Simulation summary

Cd7ZnSe8 (Cm), selenium-site arsenic (site 1 of 8), substituted fraction x = 1/16
functional: r²SCAN
lattice parameter a: 29.21 Å
cell length b: 4.244 Å
c-axis lattice parameter: 7.475 Å
mean distance between the dopant and its 4 nearest neighbours: 2.565 Å
volumetric strain based on volume per atom: -0.181 %

Mn2CoAl (P4mm), (110) surface, 4.0 Å film
functional: PBEsol+SOC
work function Φ: 4.5 eV

CoAg2Al2 (R3m), (11-20) facet, 4.2 Å thick film
functional: HSE
theoretical energy gap: 0.0 eV

Pt5Al (C2/m), (100) facet, 5.7 Å thick film
functional: HSE
theoretical energy gap: 0.0 eV

Rh2AsSb (P2_1/c)
functional: rev-vdW-DF2
N(E) within ~0.4 eV of EF: 0.543 states/eV per atom

Ag4AlGa (Pmc2_1)
functional: AM05
N(E) within ~0.4 eV of EF: 0.281 states/eV per atom

Mg3RhPt2In3 (P-62m), (10-10) facet, 13.3 Å thick film
functional: HSE12
theoretical energy gap: 0.0 eV

SrCaI4 (P2/m), sheet, 1 layer
functional: rVV10
E_vac − E_VBM: 6.8 eV

RbScTl2I6 (R3), thallium-site magnesium (site 1 of 2), substituted fraction x = 1/6
functional: GGA-PBEsol
ΔE_sub: 0.0 eV

Cu2ZnSiSe4 (Pmn2_1), copper-site indium, substituted fraction x = 1/8
functional: r²SCAN
theoretical largest gap near EF: 0.797 eV
theoretical highest occupied to lowest unoccupied eigenvalue gap: 0.797 eV
experiment: undoped Cu2ZnSiSe4 (wurtz-stannite, Pmn21): band gap 2.2 eV (indirect, E parallel to c, extrapolated to 0 K)

InGa2Sn (P4/nmm), (100) surface, 4.9 Å film
functional: GGA-PBEsol
mean nearest-neighbour distance: 2.878 Å
slab thickness between the outermost nuclei: 3.103 Å
shortest interatomic distance: 2.750 Å

Hf2Zr5NbN8 (P2/m), neutral antisite zirconium on the hafnium sublattice, 32-atom host supercell, chemical potentials taken from the elemental phases
functional: r²SCAN+D3(BJ)
remark: doubtful: it includes the strain energy of another functional's geometry
defect formation energy: -0.1 eV

SrPtAl2 (R-3m), neutral antisite platinum on the aluminum sublattice, 32-atom host supercell, chemical potentials taken from the elemental phases
functional: HSE
remark: doubtful: it includes the strain energy of another functional's geometry
defect formation energy: -0.6 eV

NbSiSb (P4/nmm), (100) surface, 9.1 Å film
functional: GGA-PBEsol
theoretical energy gap: 0.0 eV

Rb3MoSe4 (I-43m)
functional: PBEsol+DMFT
largest long-lived d-shell local moment in the paramagnetic state: 0.875 Bohr magnetons
largest unscreened (instantaneous) d-shell local moment: 1.897 Bohr magnetons
quasiparticle mass enhancement 1/Z: 1.571

NbMoCo4 (R-3m), neutral molybdenum vacancy, 36-atom host supercell, chemical potentials taken from the elemental phases
functional: SevenNet-l3i5 (machine-learned potential)
defect formation energy: 1.9 eV

In3GaAlSb5 (Imm2), (100) facet, 4.5 Å thick film
functional: DFT-LDA
theoretical lowest direct band-gap energy E_dir: 0.957 eV

TiSiO4 (Cmmm), (010) facet, 12.6 Å thick film
functional: r²SCAN
mean nearest-neighbour distance: 1.802 Å
slab thickness between the outermost nuclei: 11.95 Å
shortest interatomic distance: 1.693 Å

CaHgO2 (C2/m)
functional: revPBE0
B0: 67 GPa

BaPdGa6 (P4/mmm), neutral antisite palladium on the gallium sublattice (next to 3 Ga and 2 Pd), 32-atom host supercell, chemical potentials taken from the elemental phases
functional: r²SCAN
defect formation energy: 0.1 eV

CrSiTe3 (R-3), ultrathin sheet, 1 ML
functional: HSE
electron affinity χ: 4.3 eV

Rh3Pt7 (C2/m)
functional: HSE
theoretical energy gap: 0.0 eV

TeP2O6F2 (P-3)
functional: rev-vdW-DF2
V/N: 14 Å³ per atom

AgCoF4 (Cmmm), (010) facet, 3.6 Å thick film
functional: PBEsol+SOC
remark: not the ground state; doubtful: it includes the strain energy of another functional's geometry
surface energy σ: 0.2 J m⁻²